First-principles data

compound & symmetry & case & functional & remark & result & lab value \\
\hline
a free-standing (111) film of 5 cation layers cut from non-polar orthorhombic (Pbcn) HfO2 & - & indexed on a 4.9 × 5.7 × 5.2 Å cell, with 1 HF taken up on each face per 48 Å² cell & one-shot HSE06 on r2SCAN+rVV10 orbitals and geometries & not checked against measurements; it may have no barrier to the lower form; only metastable & surface energy (mean of both faces, relative to the crystal and free HF at 0 K) 0.5 J m⁻²; total energy referenced to the bulk monoclinic (P21/c) crystal and isolated HF molecules at T = 0 K 230.2 meV per cation & - \\
Co & Fm-3m & (2 2 1) surface, unreconstructed, vicinal to (111) & LDA on rescaled PBEsol geometries & not checked against measurements & surface energy 3.0 J m⁻² & Co (Fm-3m): mean surface energy = 2.282 J/m² (high temperature, near melting point) \\
a free-standing (101) film of 3 cation layers cut from tetragonal (P42/nmc) Hf0.5Zr0.5O2 & - & indexed on a 3.6 × 3.6 × 5.2 Å cell, Hf and Zr in alternate planes, with 4 × (O replaced by 2 F) on each face per 45 Å² cell & PBEsol on r2SCAN+rVV10 geometries & not checked against measurements; it may have no barrier to the lower form; only metastable & surface energy (mean of both faces, relative to the crystal and free HF and H2O at 0 K) -0.6 J m⁻²; relative energy (references: monoclinic P21/c bulk, free HF and free H2O, 0 K) -186.1 meV per cation; magnitude of the vacuum-level offset between the two faces 0.05 eV & - \\
MoSi2 & - & (3 3 -2) surface, C11b structure, unreconstructed, vicinal to (110), second lowest-energy edge termination in PBEsol at midway chemical potentials, whose least coordinated atom is Si with 5 neighbours, stoichiometric & RPBE on rescaled PBEsol geometries & not checked against measurements & surface energy 2.1 J m⁻² & - \\
substrate-free (11-20) slab of 9 cation planes cut from hexagonal La2O3 (space group P-3m1) & - & indexed on a 3.9 × 3.9 × 6.1 Å cell, bare & HSE06 on r2SCAN+rVV10 geometries & not checked against measurements & surface energy (mean of both faces) 1.0 J m⁻²; ΔE relative to bulk P-3m1 hexagonal phase 298.9 meV per cation; magnitude of the vacuum-level offset between the two faces 0.00 eV & - \\
slab model of the antipolar orthorhombic Pbca ZrO2 (010) surface (free-standing, 6 cation layers) & - & indexed on a 10.1 × 5.3 × 5.1 Å cell, with 2 HF taken up on each face per 51 Å² cell & r2SCAN on r2SCAN+rVV10 geometries & not checked against measurements & surface energy (mean of both faces, relative to the crystal and free HF at 0 K) 0.1 J m⁻²; total energy referenced to the bulk monoclinic (P21/c) crystal and isolated HF molecules at T = 0 K 63.1 meV per cation; polymorph energy of the bulk from which the slab was cut, measured from the monoclinic (P21/c) bulk 39.8 meV per cation & - \\